Simulation summary

An O atom (bonded to 2 Ga and 1 Zn; 2.81 Å from the defect) at an O vacancy holding one H (charge -1; as H on metal; the missing O was bonded to 2 In and 1 Zn; nearest metals In at 1.6 Å, In at 1.8 Å, Zn at 2.2 Å, Zn at 2.6 Å and In at 3.4 Å) in amorphous InGaZnO4 of low density (5.24 g/cm³) was studied in DFT (r2SCAN) (remark: such values missed their lab check; a learned potential made the glass; metals trap two of the electrons, and in HSE06 such forms are almost never as stable as charge +1; the sign means little, as η is near 1), where its quadrupole coupling C_Q of ¹⁷O equals 4.35 MHz and its field-gradient asymmetry η equals 0.91.